With DFT (LDA), we obtain for Cu4AlGa3O8 (P-3m1) a m_e* of 0.55 mₑ.
With DFT-PBEsol, we obtain for Sc4In3YN8 (Pm) (+1.6% (001) biaxial strain) a m_e* of 0.42 mₑ.
With DFT-PBE, we obtain for SnGe4SeTe4 (Cm) ((010) plane strained biaxially by +2%, remaining dimensions unchanged) (remark: doubtful) a m_e* of 0.27 mₑ.
Calculations on wurtzite CdS (P6_3mc) with rSCAN yield a m_e* of 0.14 mₑ. Measurements on it find an electron mass of 0.2 m_e (at Γ).